Calculated properties

LDA predicts that Ca2Ta2O7 (Fd-3m) has a calculated lowest direct bandgap of 2.384 eV.
HISS predicts that cubic AgSn2 (Fm-3m, #225) has a lowest q = 0 optical phonon frequency ν_opt (minus sign if imaginary) of 85.51 1/cm.
WC gives orthorhombic BaCdF4 (Cmc2_1, #36) an enthalpy of formation of -3.24 eV atom⁻¹.
MACE-MPA-0 (machine-learned potential) gives tetragonal Be2GeTiP4 (I-4, #82) a lowest q = 0 optical phonon frequency ν_opt (minus sign if imaginary) of 91.99 1/cm.
r²SCAN gives monoclinic ScHfTi2C4 (P2/m, #10) a mean density of states in a window of roughly ±0.2 eV centred on E_F of 0.274 states/eV per atom.
HSE06 predicts that TiCu7 (Fm-3m) (on the lattice of TiIr7) has a calculated bandgap energy of 0.00 eV.
rVV10 predicts that hexagonal W2Se3Te (P-6m2, #187) has a calculated density of 8.966 g/cc, a mean NN distance of 2.624 Å, a cell parameter a of 3.409 Å, a unit-cell edge length c of 26.94 Å and a W-site bond length averaged over the 6 nearest neighbours of 2.624 Å.
r²SCAN predicts that A15 Nb3Si (+2% isotropic strain within the (001) plane) has a mean density of states in a window of roughly ±0.2 eV centred on E_F of 1.229 states/eV per atom, a strain energy of 12.41 meV/atom and a mean biaxial stress (tension positive) of 6.188 GPa.
HSE06 predicts that LaCu2Zn2B (P4/mmm) has a mean density of states in a window of roughly ±0.2 eV centred on E_F of 0.499 states/eV per atom.
r²SCAN gives Zr3PdZn2 (P4mm) an atomic volume of 18.6 Å³ per atom.
optB88-vdW predicts that monoclinic AgGeSeS2 (C2/m, #12) (remark: doubtful: it includes the strain energy of another functional's geometry) has an enthalpy of formation of -0.22 eV atom⁻¹.
r2SCAN+D3(BJ) gives K4H2ClBr (P2/m) (at 8 GPa) (remark: without LO-TO splitting) a maximum zone-center phonon frequency (no LO-TO splitting) of 938 1/cm.
r²SCAN predicts that orthorhombic Ti5Ru (Cmmm, #65) has a cell parameter a of 4.524 Å, a length of lattice vector b of 13.94 Å, a unit-cell edge length c of 3.093 Å, a calculated density of 5.798 g/cc, a mean NN distance of 2.658 Å and a distance from ruthenium to the closest atom in its first coordination shell of 2.550 Å.
PET-MAD-S 1.6 (machine-learned potential) gives rhombohedral CsLi2As (R-3m, #166) a lowest q = 0 optical phonon frequency ν_opt (minus sign if imaginary) of 37.19 1/cm.
HSE06 predicts that tetragonal GeSi7 (I-42m, #121) (+2% isotropic strain within the (001) plane) has a calculated lowest direct bandgap of 0.970 eV.
In the lab, MgH2 (rutile, P42/mnm) shows a formation enthalpy of -75.3 kJ/mol. PET-OMAD-S (machine-learned potential) gives gamma-MgH2 (Pbcn starting configuration) an enthalpy of formation of -0.21 eV atom⁻¹.